Relaxed structures from a DFT study of an O vacancy near the interface of SiO2 on GaN(1-100)

They can include metastable forms and reference structures, such as a clean host or a free molecule. Learned potentials proposed many of the starting structures, and made any amorphous part.

A periodic cell (Ga160H8N160O139Si70), relaxed in HSE06:
537
Lattice="12.7344 10.3688 0 -12.7344 10.3688 0 -0.7418 0.9081 25.2844" pbc="T T T"
N -1.838 4.703 0.426
N -1.845 15.082 0.397
Ga -1.83 2.728 0.596
N 4.563 4.837 0.633
Ga 1.392 8.055 0.586
N -1.881 9.894 0.649
N 10.856 9.895 0.635
N -11.267 10.037 0.617
N 1.461 10.049 0.6
Ga -1.829 13.105 0.582
N 4.579 15.211 0.647
Ga 1.398 18.414 0.609
Ga 1.403 2.797 0.699
N -5.016 4.61 0.706
N 1.393 4.749 0.676
Ga -1.8 7.939 0.656
Ga -4.993 8.022 0.701
Ga 7.73 8.02 0.7
Ga 1.406 13.174 0.7
N -5.033 14.984 0.694
N 1.399 15.125 0.68
Ga -1.805 18.312 0.658
Ga -8.179 8.06 0.815
Ga 4.546 8.057 0.802
N -8.109 10.015 0.836
N 4.62 10.013 0.833
Ga -8.144 13.25 0.812
Ga 4.595 13.253 0.815
N -5.034 9.994 0.907
N 7.695 9.988 0.91
Ga -5.005 13.071 0.94
Ga 7.732 13.065 0.948
Ga -0.214 0.239 1.499
Ga -0.252 5.429 1.475
Ga -0.215 10.615 1.498
Ga -3.402 15.735 1.534
Ga -0.256 15.798 1.466
N -0.225 2.189 1.578
Ga -3.393 5.364 1.55
Ga 2.962 5.485 1.599
N -3.389 7.314 1.63
N -0.178 7.382 1.584
N -0.227 12.566 1.573
Ga 2.971 15.853 1.605
N -3.397 17.684 1.624
N -0.185 17.75 1.587
Ga -6.557 5.428 1.662
Ga 6.161 5.427 1.65
N -6.569 7.372 1.693
N 2.912 7.427 1.669
N 6.151 7.369 1.688
Ga -3.385 10.587 1.722
Ga 9.349 10.581 1.718
Ga -9.744 10.652 1.702
Ga 2.985 10.654 1.694
N -3.329 12.533 1.718
N 9.405 12.525 1.728
N -9.753 12.602 1.692
N 2.983 12.605 1.693
N 2.923 17.794 1.679
Ga -6.583 10.639 1.841
Ga 6.146 10.637 1.841
N -6.621 12.578 1.836
N 6.114 12.576 1.841
N -0.231 15.158 3.347
Ga -0.225 2.824 3.418
N -3.384 4.775 3.422
N -0.229 4.788 3.353
N 2.969 4.812 3.438
Ga -0.199 8.01 3.422
N -0.206 9.975 3.375
Ga -0.225 13.195 3.415
N -3.388 15.146 3.41
N 2.974 15.18 3.442
Ga -0.202 18.375 3.424
N -0.207 20.341 3.376
Ga -3.362 2.821 3.522
Ga 2.967 2.856 3.509
Ga -9.79 8.025 3.508
Ga -6.572 8 3.53
Ga -3.381 7.973 3.467
Ga 2.939 8.026 3.5
Ga 6.155 7.998 3.525
Ga 9.349 7.97 3.464
N -3.381 9.932 3.524
N 9.353 9.929 3.521
N -9.766 9.983 3.507
N 2.965 9.984 3.501
Ga -3.362 13.193 3.516
Ga 2.968 13.224 3.511
N -6.585 15.172 3.493
N 6.157 15.171 3.501
N 6.148 9.948 3.613
N -6.583 9.95 3.613
Ga -6.584 13.223 3.61
Ga 6.151 13.221 3.613
Ga -1.788 5.42 4.35
Ga 1.351 5.43 4.344
Ga -1.791 15.788 4.342
Ga 1.352 15.797 4.341
N -1.773 2.18 4.412
N 1.356 2.206 4.381
Ga -4.962 5.422 4.397
Ga 4.546 5.443 4.403
N -8.191 7.388 4.428
N -4.967 7.367 4.425
N -1.774 7.371 4.388
N 1.355 7.381 4.414
N 4.536 7.388 4.424
N 7.761 7.366 4.418
Ga -11.381 10.618 4.373
Ga -1.77 10.592 4.381
Ga 1.353 10.619 4.373
Ga 10.963 10.591 4.379
N -4.957 12.557 4.446
N -1.774 12.551 4.409
N 1.355 12.576 4.381
N 7.777 12.555 4.45
Ga -4.967 15.79 4.387
Ga 4.551 15.811 4.407
N -1.778 17.738 4.385
N 1.356 17.749 4.413
Ga -8.191 10.616 4.462
Ga -4.961 10.597 4.455
Ga 4.539 10.615 4.46
Ga 7.771 10.595 4.452
N -8.196 12.572 4.46
N 4.538 12.571 4.463
Ga -1.793 2.828 6.237
Ga 1.362 2.834 6.22
N -4.97 4.784 6.237
N -1.797 4.785 6.202
N 1.362 4.791 6.195
N 4.557 4.795 6.241
Ga -1.777 8.006 6.233
N -11.365 9.972 6.213
N -1.782 9.961 6.222
N 1.369 9.973 6.214
N 10.951 9.96 6.22
Ga -1.793 13.196 6.236
Ga 1.364 13.202 6.22
N -4.973 15.152 6.229
N -1.797 15.153 6.196
N 1.366 15.159 6.193
N 4.563 15.163 6.243
Ga -1.779 18.374 6.229
Ga 1.372 18.384 6.249
Ga -8.185 8.015 6.27
Ga -4.972 8.008 6.262
Ga 1.371 8.016 6.251
Ga 4.545 8.015 6.267
Ga 7.758 8.007 6.255
N -8.186 9.966 6.277
N -4.973 9.96 6.277
N 4.546 9.966 6.276
N 7.759 9.959 6.274
Ga -8.182 13.209 6.276
Ga -4.967 13.198 6.271
Ga 4.554 13.208 6.278
Ga 7.768 13.198 6.273
Ga 2.949 5.43 7.141
N -9.785 12.563 7.147
N 2.951 12.562 7.149
Ga -3.378 15.785 7.149
Ga -0.216 15.791 7.143
Ga 2.954 15.798 7.14
N -0.215 2.189 7.155
Ga -3.375 5.418 7.159
Ga -0.217 5.424 7.151
N -6.582 7.375 7.17
N -3.365 7.37 7.159
N -0.198 7.377 7.205
N 2.952 7.383 7.203
N 6.148 7.375 7.165
Ga -9.785 10.607 7.161
Ga -6.581 10.604 7.164
Ga -3.369 10.601 7.158
Ga -0.205 10.602 7.157
Ga 2.948 10.606 7.164
Ga 6.152 10.603 7.162
Ga 9.364 10.601 7.154
N -6.571 12.562 7.165
N -3.376 12.558 7.182
N -0.214 12.558 7.155
N 6.164 12.561 7.166
N 9.358 12.558 7.182
Ga -6.57 15.792 7.151
Ga 6.168 15.793 7.157
N -3.369 17.737 7.151
N -0.199 17.744 7.197
N 2.955 17.75 7.2
Ga -0.206 20.971 7.154
Ga -0.225 2.832 8.98
N -3.379 4.78 9.002
N -0.224 4.789 8.995
N 2.95 4.791 8.974
Ga -6.586 8.009 9.01
Ga -3.36 8.009 8.99
Ga 6.144 8.009 9.004
N -9.776 9.965 8.988
N -6.586 9.96 8.986
N -3.379 9.966 8.989
N -0.203 9.96 8.989
N 2.957 9.965 8.992
N 6.146 9.96 8.983
N 9.353 9.966 8.983
Ga -9.778 13.201 8.97
Ga -6.57 13.203 8.994
Ga -3.39 13.196 9.021
Ga -0.221 13.198 8.981
Ga 2.964 13.2 8.973
Ga 6.168 13.204 8.995
Ga 9.343 13.198 9.021
N -3.381 15.147 8.992
N -6.567 15.157 8.991
N -0.216 15.156 8.987
N 2.962 15.158 8.972
N 6.176 15.157 8.997
Ga -3.363 18.378 8.981
Ga -0.178 18.38 9.049
N -0.203 20.329 8.984
Ga -0.18 8.01 9.059
Ga 2.956 8.019 9.059
Ga 2.961 18.388 9.055
N -1.801 2.195 9.936
N 1.366 2.175 9.862
Ga -4.961 5.398 9.946
Ga 1.366 5.448 9.915
Ga 4.555 5.433 9.876
N -4.964 7.352 9.864
N 7.767 7.352 9.856
Ga -11.354 10.578 9.928
Ga -8.183 10.587 9.907
Ga -4.993 10.615 9.876
Ga -1.787 10.601 9.908
Ga 1.379 10.575 9.935
Ga 4.553 10.587 9.909
Ga 7.74 10.617 9.871
Ga 10.946 10.604 9.899
N -8.172 12.549 9.866
N 1.372 12.541 9.863
N 4.57 12.549 9.872
N -1.798 12.562 9.939
Ga -4.967 15.767 9.931
Ga -1.802 15.774 9.941
Ga 1.376 15.817 9.903
Ga 4.564 15.801 9.882
N -1.779 17.728 9.938
Ga -1.806 5.406 9.962
N -8.181 7.384 9.98
N -1.779 7.361 9.956
N 4.552 7.384 9.979
N -4.994 12.573 9.951
N 7.742 12.573 9.951
N 1.401 7.393 10.081
N 1.404 17.762 10.069
Ga 1.363 2.864 11.643
Ga 7.778 8.026 11.641
Ga 1.384 13.234 11.64
N 1.352 4.827 11.725
N 4.554 4.795 11.679
Ga -4.951 8.021 11.651
N -11.345 9.927 11.747
N -1.784 9.944 11.722
N 4.535 9.95 11.728
N 10.948 9.945 11.709
N -8.2 9.951 11.726
N -5.007 9.969 11.674
N 7.726 9.969 11.668
Ga -8.193 13.207 11.666
Ga 4.564 13.206 11.675
N 1.372 15.197 11.712
N 4.573 15.163 11.687
Ga -1.798 2.839 11.774
N -4.942 4.765 11.807
N -1.832 4.788 11.816
Ga -8.15 8.016 11.845
Ga -1.773 7.992 11.78
Ga 4.579 8.015 11.844
N 1.384 9.925 11.757
Ga -5.024 13.194 11.814
Ga -1.791 13.211 11.775
Ga 7.717 13.192 11.815
N -4.95 15.137 11.792
N -1.824 15.159 11.794
Ga -1.772 18.369 11.757
Ga 1.412 8.004 12.015
Ga 1.42 18.378 11.999
N -9.798 12.59 12.519
N 2.958 12.589 12.521
N -0.175 2.136 12.61
N -6.475 7.322 12.61
N 6.256 7.324 12.607
Ga -3.405 10.573 12.592
Ga 9.331 10.569 12.587
N -3.396 12.508 12.636
N -0.16 12.515 12.615
N 9.338 12.501 12.635
Ga -6.59 15.736 12.648
N -3.404 17.783 12.638
Ga 2.979 5.399 12.66
N -3.406 7.401 12.66
Ga -6.598 10.539 12.661
Ga -0.202 10.544 12.687
Ga 6.14 10.534 12.661
Ga -9.776 10.609 12.712
Ga 2.961 10.609 12.712
N -6.653 12.502 12.719
N 6.102 12.494 12.732
Ga -0.207 15.737 12.732
Ga 6.155 15.73 12.67
Ga 2.991 15.771 12.657
Ga -0.203 20.91 12.669
Ga -0.217 5.349 12.771
Ga -3.393 5.414 12.847
Ga -3.39 15.805 12.794
N -0.236 7.312 12.917
N -0.234 17.691 12.88
N 3.107 7.359 13.1
N 3.112 17.731 13.1
H -3.365 12.781 13.618
H 9.371 12.773 13.617
O 2.839 4.436 14.159
O -6.625 9.53 14.181
O 6.117 9.528 14.182
O -3.554 9.762 14.187
O 9.185 9.757 14.183
H -9.855 10.269 14.192
H 2.868 10.284 14.194
Si 0.049 13.143 14.24
Si -9.875 13.22 14.163
Si 2.91 13.218 14.165
O -0.158 14.724 14.237
O 6.024 14.748 14.197
O -6.773 14.768 14.173
O 2.907 14.802 14.153
Si -3.495 18.533 14.246
O -0.226 19.985 14.24
Si -0.011 2.721 14.26
O -0.239 4.302 14.264
Si -6.346 7.962 14.251
Si 6.388 7.958 14.25
Si -3.506 8.17 14.259
O -0.245 9.619 14.262
Si -7.006 13.199 14.322
Si 5.784 13.179 14.348
Si -0.582 8.079 14.514
Si -0.563 18.447 14.481
O -3.314 4.963 14.627
O -3.279 15.414 14.572
O 1.473 2.28 14.779
O -8.49 12.719 14.812
O 1.514 12.668 14.777
O 4.29 12.708 14.822
O -7.507 7.076 14.939
O 5.219 7.084 14.944
Si 3.643 7.486 14.875
O -4.895 7.598 14.893
O 7.846 7.592 14.878
O -2.121 7.734 14.943
Si 3.652 17.849 14.876
O -2.099 18.107 14.922
O -1.151 1.852 15.02
O -1.099 12.357 15.058
O -6.1 12.514 15.432
O 6.698 12.479 15.455
O 3.687 8.933 15.644
O -9.034 8.913 15.676
O 0.243 17.79 15.704
O 2.862 6.465 15.846
O 0.183 7.422 15.765
O 2.895 16.802 15.835
Si -3.404 15.127 16.146
Si -3.374 4.622 16.201
O -4.847 14.504 16.471
Si -1.47 2.119 16.586
O -2.351 3.443 16.619
Si -1.368 12.752 16.597
O -2.338 14.01 16.624
O 7.928 14.39 16.611
Si -5.482 13.081 16.805
Si 7.212 12.993 16.899
O -4.494 11.867 17.117
O -0.031 2.446 17.223
Si 3.873 9.221 17.243
O -3.241 16.33 17.209
O -3.108 5.802 17.274
Si -8.809 9.165 17.279
O 0.044 13.157 17.251
Si 0.165 17.966 17.322
Si 0.098 7.619 17.383
O 10.574 11.241 17.36
O -1.954 11.488 17.405
O 8.035 11.705 17.394
Si 2.799 6.466 17.477
Si 2.844 16.786 17.463
O 0.366 9.196 17.614
O 2.75 10.341 17.576
O 0.412 19.544 17.594
O -9.924 10.279 17.655
O 1.259 6.635 17.939
O 3.632 7.773 17.942
O 5.25 9.725 17.949
O 1.308 16.988 17.905
O -9.032 7.7 17.95
O -7.427 9.657 17.988
O 6.144 13.356 18.042
O -6.449 13.35 18.052
O -1.186 17.576 18.058
O 3.449 5.17 18.179
O -1.262 7.289 18.159
Si -3.377 11.478 18.172
O 3.434 15.462 18.164
Si 9.252 11.256 18.34
Si -11.267 9.977 18.505
Si 1.43 10.046 18.465
Si -2.64 17.073 18.503
Si -2.615 6.541 18.616
O -3.665 10.034 18.746
Si 0.453 2.456 18.754
Si 0.407 12.933 18.806
O -3.611 18.325 18.791
O 1.678 3.447 18.889
O 0.81 11.397 19.05
O -3.792 7.531 19.108
O -11.864 11.319 19.142
O 1.588 13.917 19.163
Si 3.077 4.06 19.306
O -3.375 12.618 19.319
O 9.465 12.495 19.385
O -8.569 13.255 19.419
Si 3.06 14.444 19.374
Si 5.647 9.912 19.535
Si -6.989 12.972 19.515
Si 5.663 12.982 19.529
O 4.074 13.207 19.465
Si 8.689 9.29 19.583
Si -7.086 9.889 19.583
O -0.744 3.01 19.669
O 1.89 9.091 19.655
O -0.844 13.354 19.714
O 1.875 19.342 19.675
Si -4.154 8.932 19.802
O 7.069 9.173 19.833
O -6.689 11.43 19.823
O -2.284 5.653 19.95
O 5.969 11.452 19.86
O -2.463 16.218 19.885
O -5.765 9.034 20.02
Si -2.049 2.428 20.404
Si -2.197 12.844 20.406
O 4.393 9.497 20.496
O -8.402 9.612 20.506
O -6.308 13.814 20.724
O 6.377 13.835 20.712
O 2.967 4.698 20.784
Si 2.946 8.805 20.819
O 3.097 15.131 20.822
O 3.241 7.241 20.921
Si -9.785 8.818 20.85
O 9.525 9.327 20.997
O -1.888 11.397 21.022
O 11.141 11.382 20.995
O 3.376 17.664 20.981
O -4.665 15.831 21.131
O -4.55 5.327 21.163
O 5.363 5.771 21.221
O -3.277 9.149 21.164
O 5.492 16.212 21.248
Si -2.947 5.102 21.326
Si -3.06 15.598 21.262
O -2.58 3.53 21.45
O -2.711 14.019 21.378
Si 3.769 5.873 21.524
Si -6.094 15.192 21.532
Si 6.704 15.175 21.545
Si 3.899 16.291 21.559
O -0.651 9.076 21.73
Si -1.933 20.37 21.748
Si -2.013 9.975 21.779
O -0.644 19.372 21.78
O -10.651 9.217 22.142
O 2.088 9.225 22.116
O -2.38 5.768 22.723
O -2.446 16.221 22.66
Si 0.604 9.354 22.76
Si 0.607 19.672 22.802
O 3.414 5.791 23.113
O 0.32 10.932 23.105
O 3.497 16.162 23.132
O -12.426 10.875 23.155
O -6.034 15.063 23.152
O 6.72 15.054 23.168
O -2.209 10.409 23.318
O 10.501 10.45 23.262
O -4.52 11.05 23.833
O 8.205 11.043 23.837
O -7.305 11.08 23.898
O 5.424 11.079 23.898
O -10.105 11.275 23.863
O 2.629 11.279 23.86
O -4.456 6.611 23.962
O -4.488 17.002 23.967
Si -2.852 6.466 24.116
O -7.095 6.817 24.148
O 5.598 6.802 24.113
O 0.561 8.486 24.118
Si -2.88 16.867 24.091
Si -5.852 16.23 24.248
O 0.581 18.798 24.155
Si -5.825 5.854 24.261
Si -2.985 11.402 24.289
Si 9.741 11.409 24.275
Si -11.636 11.666 24.284
Si 1.098 11.687 24.268
O -2.654 2.603 24.366
O 0.787 2.857 24.381
Si 4.01 6.613 24.363
O -2.281 7.918 24.385
O -2.635 12.964 24.359
O 0.798 13.248 24.378
Si 4.05 16.994 24.388
O -2.306 18.316 24.373
O -9.243 8.104 24.534
O 3.463 8.095 24.525
H -5.694 8.738 24.471
H 7.003 8.731 24.47
Si -5.871 11.546 24.549
Si -8.7 11.677 24.513
Si 4.031 11.679 24.513
Si 6.856 11.541 24.553
O -8.653 13.27 24.555
O 4.081 13.271 24.559
O -5.781 13.118 24.66
O 6.948 13.112 24.669
H 0.685 5.985 24.993
H 0.695 16.364 24.998
